Simulation summary

Ir(111) with one fcc-bound O atom per four top-layer Ir atoms (2×2 periodicity), surface Ir atom (bonded to 9 Ir, and to Se of the adsorbate; 1.2 Å below the adsorbate-free surface's top heavy atom) beside intact adsorbed H2Se, coverage 0.98 per nm² by r²SCAN+rVV10 => smallest bond length d(Ir–Ir) 2.73 angstrom, largest bonded Ir–Ir distance 2.74 angstrom, Ir–Se bond length to the adsorbate 2.46 angstrom